Compound & Space group & System & Method & Remark & Result & observed \\
\hline
orthorhombic Cd$_{2}$SnO$_{4}$ & - & - & r²SCAN & - & optical dielectric constant calculated with r2SCAN 4.69 & - \\
La3ScO & Pm-3m & (211) surface & r2SCAN+rVV10 & - & surface formation energy 1.21 J m-2 & - \\
PbCo$_{7}$B$_{16}$O$_{32}$ & C2 & - & r2SCAN+U & - & density 4.66 g/cc; formation energy with respect to competing phases 90 meV/atom & - \\
SrMo6Te6 & P-6 & - & r2SCAN+rVV10 & - & degree of elongation of the equilibrium particle shape 2.99; flatness of the crystal's equilibrium form 1; area-weighted mean surface energy from the Wulff construction 0.49 J m-2; 5 nm particle formation energy -0.415 eV per atom; equilibrium morphology sphericity 0.83 & - \\
Mg$_{4}$GeS$_{6}$ & Cc & - & HSE & - & magnetic moment per atom 0.00 Bohr magnetons per atom & - \\
Ag3AuCd & P21/m & - & r²SCAN & - & density 11.80 g/cc; formation energy with respect to competing phases 13 meV/atom; E$_{coh}$ per atom 2.71 eV per atom; DOS at the Fermi level 0.26 per eV per atom & - \\
Ag2CdSnTe4 & I-42m & - & HSE & - & magnetic moment per atom 0.00 Bohr magnetons per atom & - \\
(110)-oriented Mg$_{3}$V$_{2}$O$_{8}$ surface & Cmce & - & r²SCAN & - & H adsorption energy at an anion site 0.08 eV & - \\
Ba$_{6}$ZrS$_{8}$ & Fm$\bar{3}$m & - & HSE & - & calculated band gap 3.16 eV & - \\
HfO$_{2}$ & P4$_{2}$/nmc & - & r²SCAN & - & self-trapping energy for holes 0.583 eV; separation between the STH level and the top of the valence band 2.12 eV & - \\
CuInSiS4 & I-4 & (112) surface & r²SCAN & - & surface formation energy 0.55 J m-2 & - \\
Ta$_{5}$MnRu$_{6}$ & Immm & - & r²SCAN & - & heat of formation -0.41 eV per atom & - \\
BaLuCuS$_{3}$ & Cmcm & - & HSE & - & Heyd–Scuseria–Ernzerhof (HSE06) bulk modulus B 58 GPa; elastic shear modulus μ at the HSE06 level 32 GPa; HSE06 Young's modulus 82 GPa & - \\
Ni7CrTa16O48 & C2/m & - & r2SCAN+U & - & density 8.39 g/cc; formation energy with respect to competing phases 11 meV/atom & - \\
Ba$_{8}$Sr$_{8}$Ti$_{15}$GeO$_{48}$ & I4mm & - & r2SCANh & - & calculated band gap including spin-orbit coupling 3.14 eV; density 5.68 g/cc; formation energy with respect to competing phases 9 meV/atom & - \\
Ta$_{2}$AlC MAX phase & - & - & RPBE & −1.94 eV on another face & O adsorption energy (RPBE) -2.281 eV & - \\
α-AgVO$_{3}$ & - & - & r²SCAN & - & density 4.76 g/cc; formation energy with respect to competing phases 5 meV/atom; E$_{coh}$ per atom 5.06 eV per atom & AgVO3 (orthorhombic): density 5200 kg/m³ \\
Ba2Ag2Te3 & C2/m & (40-3) surface & r²SCAN & perhaps lowered by a distortion & surface formation energy 0.33 J m-2 & - \\
KCu$_{2}$NbS$_{4}$ & Ama2 & - & r²SCAN & - & heat of formation -1.00 eV per atom & - \\
Zn$_{8}$Ga$_{15}$BO$_{32}$ & R$\bar{3}$m & - & r2SCANh & - & magnetic moment per atom 0.00 Bohr magnetons per atom & - \\
Cs$_{4}$CaF$_{6}$ & R$\bar{3}$c & - & r2SCAN+rVV10 & - & magnetic moment per atom 0.00 Bohr magnetons per atom & - \\
monoclinic wolframite ScNbO$_{4}$ & - & - & r²SCAN & - & electron self-trapping energy 0.40 eV; energy of the self-trapped electron level below the conduction band edge 1.18 eV & - \\
RhGe & Pnma & (111) surface & r²SCAN & - & surface formation energy 1.56 J m-2 & - \\
Ag$_{2}$PbZnTe$_{3}$S & Cm & - & r2SCAN+rVV10, for its lowest face & - & E$_{surf}$ 0.35 J m-2; electron work function 4.96 eV & - \\
YHf$_{2}$N$_{3}$ & P$\bar{3}$m1 & - & GGA-PBEsol & - & heat of formation -1.91 eV per atom & - \\
NaB$_{6}$ & Pm$\bar{3}$m & - & r²SCAN & - & incompressibility 140 GPa & - \\
Ga$_{2}$Si$_{2}$O$_{7}$ & P2$_{1}$/c & - & a learned potential, on slabs that it relaxed and DFT didn't & - & Wulff-averaged surface energy from slabs optimized by a machine learning interatomic potential without DFT relaxation 1.16 J m-2; fractional contribution of the dominant facet family to the Wulff surface area, using MLFF-relaxed rather than DFT-relaxed slabs 41 %; Wulff shape flatness (MLIP-relaxed slabs, no DFT relaxation) 1.36; elongation of the Wulff construction from slabs optimized with a machine learning interatomic potential but not with DFT 1.05; Wulff shape sphericity (MLIP-relaxed slabs, no DFT relaxation) 0.858 & - \\
Sc$_{3}$MoN$_{4}$ & P2/c & - & r²SCAN & - & maximum on-site magnetic moment 0.93 μB; magnetic polarization J 0.00 T; FM stabilisation energy against the most favourable competing order -109 meV per magnetic atom & - \\
FeCoGa$_{2}$ & P4/mmm & - & OFR2 & - & magnetic moment per atom 0.06 Bohr magnetons per atom & - \\
MgCd2ZnS4 & I-42m & - & r2SCAN+rVV10 & - & density 4.02 g/cc; formation energy with respect to competing phases 26 meV/atom; E$_{coh}$ per atom 3.34 eV per atom & - \\
(11$\bar{2}$2)-oriented Mn$_{5}$Ge$_{3}$ surface & P6$_{3}$/mcm & - & r²SCAN & - & vacuum work function 4.27 eV & - \\
(110)-oriented Ta$_{2}$VO$_{6}$ surface & P4$_{2}$/mnm & - & r²SCAN & - & molecular H$_{2}$ adsorption energy (DFT, r2SCAN) -0.31 eV & - \\